Computed values

r²SCAN+rVV10 gives an initially bare wurtzite ZnO(10-10) slab with 6.0 adsorbed HF per nm² (A = 1.34 nm² per surface cell) (remark: a rebuilt layer, which a real surface needn't reach) a mean Bader charge of lifted surface O bonded to 2 H from the added atoms, before modification of -1.24 e and a mean net Bader charge after modification, lifted surface O atoms bonded to 2 added H atoms of -1.23 e.
r²SCAN ΔSCF on r²SCAN+rVV10 geometries predicts that a surface Al atom (bonded to 3 N, and to Cl of the adsorbate; 2.0 Å below the adsorbate-free surface's top heavy atom) beside reacted SiCl4 (split into Cl3H2NSi (with NH2 from the slab, with no bond to the surface) and Cl (on Al)) on (3NH2 + NH3)/AlN(0001) with one adsorbate on each top-layer Al (adsorption density 1.00 nm⁻²) (remark: its lab check passed, but had no case like this; the slab has an unscreened polarization field; other products may be lower) has a final-state relaxation term in BE(Al 2p3/2) − BE(substrate Al 2p3/2) of 0.04 eV.
RPBE//rev-vdW-DF2 predicts that the reaction PH3* → PH2* + H* on Ir(111) (remark: the saddle is mainly another motion than the bond's breaking) has a transition-state energy relative to the adsorbed reactant of 0.36 eV and a TS energy vs. gas-phase reactant of -0.95 eV.
a collision-limit estimate on ωB97M-V//PBE0-D3(BJ) predicts that the gas-phase reaction ZnCl2(NMe3) → ZnCl2 + NMe3 (remark: not checked against measurements) has a log10 k∞ (s⁻¹), upper bound, 200 °C of 5.7, a log10 k∞ (s⁻¹), upper bound, 300 °C of 7.7 and a log10 k∞ (s⁻¹), upper bound, 400 °C of 9.0.
DFT (r2SCAN) predicts that an In atom (bonded to 6 O; to 5 O without the defect; 3.14 Å from the defect) at interstitial H (charge -1; as a hydroxyl; nearest metals In at 2.7 Å, In at 2.8 Å, In at 2.9 Å, In at 3.0 Å and In at 3.1 Å) in amorphous In2O3 (remark: such values missed their lab check, which had only other elements; a learned potential made the glass; it may ionize in a larger cell; metals trap two of the electrons, and in HSE06 such forms are almost never as stable as charge +1) has a ¹¹⁵In C_Q of -208 MHz and an electric field gradient asymmetry parameter of 0.67.
rev-vdW-DF2 predicts that surface-bound Al(N(CH3)2)(CH3) on Al3Sc (111), Al/Sc-terminated (remark: this method missed its lab check) has a ΔE_form (ref. Al(s), CH4(g), NH3(g), H2(g)) of 0.80 eV.
rev-vdW-DF2 with spin-orbit coupling predicts that a bilayer of MoSSe (Se-Mo-S from the bottom) on MoSSe (S-Mo-Se from the bottom) in AbA BaB stacking (bottom-up stacking notation, uppercase anions) (remark: not checked against measurements) has a valence band maximum at the Γ point with respect to the top-surface vacuum level of -6.062 eV, a layer-resolved VBM weight (layer 1, numbered bottom to top) of 50 %, a layer-resolved VBM weight (layer 2, numbered bottom to top) of 50 %, a conduction band edge Ec at 0.55 of the Γ–K distance from the zone center, relative to the vacuum level on the upper side of -4.820 eV, a share of the CBM partial charge density in layer 1 from the bottom of 50 % and a share of the CBM partial charge density in layer 2 from the bottom of 50 %.
HSE06 on r²SCAN+rVV10 geometries gives Hf0.5Zr0.5O2:Al (Pca2₁, 6.25% cation-site substitution, 1.56% of O sites vacant for charge balance) (lattice-matched to the polar phase's (001) plane under -3% biaxial strain, own minimum-energy orientation, cation disorder from a single Hf15Zr15Al2O63 SQS) (remark: not checked against measurements) a ΔE vs. polar Pca21 film of -60.8 meV per formula unit.
DFT (LDA) gives polar orthorhombic (Pca21) ZrO2 with Ca on 3.12% of the cation sites and compensating vacancies on 1.56% of the O sites (clamped to the polar phase's (111) plane at +1% biaxial strain, in its own lowest orientation, one quasi-random Zr31CaO63 cell) (remark: not checked against measurements) a ΔE vs. polar Pca21 film of 0.0 meV per formula unit.
r²SCAN + Landauer transport predicts that the Si-terminated fluorite NiSi2(111) / about 10 Å of melt-quenched TaN / Si-terminated fluorite NiSi2(111) junction (mean of 3 small samples, listed from the bottom up, close-packed rows parallel, the two leads twinned) (remark: this method missed its lab check on sharp joins of pure metals; a learned potential made the glass) has a RA product of 9.70 fΩ m².
DFT (r2SCAN) gives an O atom (bonded to 2 In and 1 Ga; 2.66 Å from the defect) at interstitial H (charge +1; as a hydroxyl; nearest metals In at 2.5 Å, Zn at 2.6 Å, Zn at 2.8 Å, Ga at 2.9 Å and Zn at 3.2 Å) in amorphous InGaZnO4 of low density (5.53 g/cm³) (remark: not checked against measurements; a learned potential made the glass; without the cell's charged background, about 0.2 eV higher per unit of positive charge; with the core hole its sign may differ) an initial-state O 1s core-level binding energy shift relative to the O average in the defect-free film of -0.29 eV and an initial-state contribution to the O 1s binding energy shift, referenced to the same atom with no defect present of 0.22 eV.
DFT (LDA) predicts that P42/nmc Hf0.5Zr0.5O2 containing 6.25 cation% La, compensating O vacancies on 1.56% and further uncompensated O vacancies on 1.56% of the O sites (0 GPa, Hf15Zr15La2O62 quasirandom supercell, single configuration) (remark: not checked against measurements; the tetragonal cell is distorted, and is tetragonal only on average) has a shortest lattice parameter of the pseudocubic cell of 5.057 Å, a median of the three pseudocubic lattice parameters of 5.062 Å and a longest edge of the pseudocubic cell of 5.122 Å.
B3LYP-D4/C-PCM predicts that the second transition state in the aqueous cleavage of the B-O bond of [B(OH)F2-OSiH3]⁻ (a cluster model of borosilicate glass) by OH⁻ (3 further explicit waters, etchant at 1 mol/L, dissociative path; at this point: B-O forms and H transfer) (remark: continuum solvation is poor at so high a charge) has a distance between the central B and the leaving O of 3.820 Å, a magnitude of the imaginary wavenumber of 173 1/cm, a boron–oxygen separation along the forming bond of 2.048 Å and a bond angle between the attacking and departing groups of 39 °.
ωB97M-V//ωB97X-D3(BJ) predicts that the dissociation of gaseous CF3OH into CF3 and OH (parent molecule: trifluoromethanol) (remark: not checked against measurements) has a BDE at 0 K of 4.91 eV.
HSE06 (partly with r²SCAN force constants) + T-matrix and Boltzmann transport gives Mn on C's site in cubic diamond (C) (charge +1, 2 unpaired electrons, no free-carrier scattering) (remark: the same calculation in r2SCAN missed its lab check on dopants that give free carriers; leaves out scattering by the defect's spin or reorientation; rough, as it's largely extrapolated to long waves; from a small supercell, whose images affect the defect strongly) a κ_lat(300 K) at a defect concentration of 1×10²¹ cm⁻³ of 188 W/(m K).
ωB97M-V//ωB97X-D3(BJ) predicts that gaseous Al(O2CH) (name: (formato)aluminium) has a GS spin multiplicity of 1.
PBEsol ΔSCF on r²SCAN geometries gives B_{Ge} in α-quartz germania (charge -1, atom: O with 1 B at 1.48 Å and 1 Ge at 1.72 Å, 1.5 Å from the defect) (remark: such values missed their lab check) an O 1s core-level shift relative to the perfect crystal of -1.39 eV.
CCSD(T)//ωB97X-D3(BJ) predicts that the gas-phase dissociative electron attachment e⁻ + AlH2(NMe2) → AlH2⁻ + NMe2 (remark: not checked against measurements) has a 0 K thermochemical limit for the reaction of 3.01 eV.
r²SCAN-D4/SMD//B3LYP-D4 predicts that the aqueous cleavage of the Si-O bond of Si(OH)-O at a corner of the cage Si4O6, whose other corners bear H (a cluster model of SiO2) by HF with H3O⁺ (microsolvated by 3 additional H2O, c(preassociated etchant) = 1 mol/L, associative path) (remark: this method missed its lab check) has a reactant-complex free energy at 25 °C, referenced to the free reactants of 30.8 kJ mol⁻¹, an activation free energy ΔG‡ from the isolated reactants to TS1 at 25 °C (H transfer with formation of the Si-F bond) of 44.4 kJ mol⁻¹, a relative Gibbs energy of the intermediate adduct (25 °C, separated reactants taken as zero) of 38.1 kJ mol⁻¹, a ΔG(separated reactants → TS2) for Si–O bond cleavage with transfer of hydrogen at 25 °C of 36.3 kJ mol⁻¹ and a G_rel of the product complex (25 °C, reference: infinitely separated reactants) of -62.1 kJ mol⁻¹.
B3LYP-D4/C-PCM with no outer waters predicts that aqueous [Ti(C6H4O2)(OH)2(H2O)2] (distorted octahedral, singlet, ligand bound by 2 phenolic O; ligand, in any protonation state: catecholate) has a harmonic frequency of the highest-energy normal mode of 3831 1/cm.
DFT (PBEsol) predicts that anatase TiO2:La,F (2 La replacing Ti, 2 F replacing O, 8-formula-unit cell) (most stable configuration found, cell and ions fully relaxed, P-1 symmetry, ideal anatase axes (a ≤ b)) (remark: the same calculation in r2SCAN+rVV10 missed its lab check; the anatase cell is partly reconstructed) has a frequency of the soft mode polarized along a of 39 1/cm, a polar soft-mode frequency ωSM along b of 79 1/cm, a soft TO mode frequency for E ∥ c of 39 1/cm, a proportion of the ionic dielectric response along a arising from the soft phonon of 0.12, a ratio of the soft-mode dielectric strength to the ionic permittivity along b of 0.38 and a proportion of the ionic dielectric response along c arising from the soft phonon of 0.12.
DFT (r2SCAN) gives silicon solute at the Σ9 (221)[1-10] coincidence-site-lattice symmetric tilt boundary in bcc molybdenum (replacing Mo at the most compressed boundary site, coverage of one solute atom per 0.89 nm²) (remark: this method missed its lab check) a solute segregation energy, referenced to a substitutional site in bulk Mo (negative values favour segregation) of -1.44 eV.
r²SCAN+rVV10//rev-vdW-DF2 predicts that N2* → 2 N* on the Si-terminated (112) surface of tetragonal MoSi2 with 9.7 preadsorbed N atoms per nm² (lateral cell area: 1.24 nm²) (remark: the same calculation in rev-vdW-DF2 missed its lab check on clean surfaces' barriers; the surface itself rearranges; the layer rearranges into a lower form than its reference; the layer has a lower arrangement that the search missed; may include a further rebuilding of the surface) has a reverse barrier height, Eb,rev, from products at infinite separation on the surface of 1.65 eV.
PBE0-D3(BJ)//ωB97X-D3(BJ) gives the gas-phase ion-pair formation e⁻ + SiH3Ph → SiH2Ph⁺ + H⁻ + e⁻ (remark: not checked against measurements) a 0 K thermochemical limit for the reaction of 9.87 eV.
HSE06 on r²SCAN+rVV10 geometries predicts that (Ca, Nb):Hf0.5Zr0.5O2, antipolar orthorhombic Pbca, Ca/(all cations) = 6.25%, Nb/(all cations) = 12.5% (0 GPa, Hf13Zr13Nb4Ca2O64 quasirandom supercell, single configuration) (remark: not checked against measurements) has an energy relative to the polar orthorhombic Pca2_1 phase of -7.9 meV per formula unit.
DFT (r2SCAN) gives an In atom (bonded to 5 O; 2.26 Å from the defect) at an O vacancy holding two H (charge +2; as one H on metal and a hydroxyl; the missing O was bonded to 3 In; nearest metals In at 2.0 Å, In at 2.2 Å, In at 2.2 Å, Ga at 3.0 Å and Zn at 3.1 Å) in amorphous In-Ga-Zn-O (In:Ga:Zn = 4:2:3) (remark: such values missed their lab check, which had only other elements; a learned potential made the glass) a ¹¹⁵In C_Q of 197 MHz and an electric field gradient asymmetry parameter of 0.15.
HSE06 on r²SCAN geometries predicts that an O atom (bonded to 2 In and 1 Zn at 1.91 to 2.09 Å) in amorphous In-Ga-Zn oxide (In:Ga:Zn = 5:1:3) (defect-free, quenched sample 4) (remark: such values missed their lab check; a learned potential made the glass) has a ¹⁷O QCC (C_Q) of 4.39 MHz.
DFT (r2SCAN) predicts that an O atom (bonded to 2 In and 2 Zn; 3.70 Å from the defect) at interstitial H (charge +1; as a hydroxyl; nearest metals In at 2.4 Å, Zn at 2.5 Å, In at 2.6 Å, Zn at 2.9 Å and In at 3.2 Å) in non-crystalline In-Zn oxide of metal composition In:Zn = 5:1 (remark: such values missed their lab check; a learned potential made the glass) has a ¹⁷O QCC (C_Q) of 3.18 MHz and an electric field gradient asymmetry parameter of 0.63.
harmonic transition-state theory on RPBE//rev-vdW-DF2 predicts that the reaction CH3CCH* → CH3CC* + H* on Si-terminated NiSi2(111) has a log10 k_fwd (s⁻¹) at 200 °C of 1.4, a log10 k_fwd (s⁻¹) at 300 °C of 3.6, a log10 k_fwd (s⁻¹) at 400 °C of 5.1, a log₁₀(k_−1/s⁻¹), reverse step, per site with θ = 1 for each reacting adsorbate, T = 300 °C of 7.3 and a log₁₀ of the surface reaction probability per collision from the gas phase at 300 °C of -6.3.
r²SCAN+rVV10//rev-vdW-DF2 gives the reaction CH2CHCH2* → CH2CHCH* + H* on Si-terminated CoSi2(111) precovered with 16.1 Si per nm² (1.12 nm² cell) (remark: the same calculation in rev-vdW-DF2 missed its lab check on clean surfaces' barriers) a transition-state energy relative to the adsorbed reactant of 1.60 eV and a reverse barrier height, Eb,rev, from products at infinite separation on the surface of 1.42 eV.
r²SCAN+rVV10 gives one Pb atom on a freestanding ML h-BN membrane with a tetra-vacancy (N site and its three nearest-neighbour sites empty) (adsorption minimum, periodically repeated 68-atom sheet) a highest occupied level relative to vacuum on the atom side of -5.77 eV and a lowest unoccupied level relative to vacuum on the atom side of -4.73 eV.
TASK predicts that an O vacancy near the interface of La-doped HfO2/SiO2 on Si(001) (0.2 Å into the amorphous HfO2 from interface 2, the first interface of SiO2 with HfO2) (remark: one site in one model; shallow levels aren't counted; includes a wider rearrangement of the stack; a lower structure may be missing) has an equilibrium charge state for any Fermi level position in the Si gap of 2 e.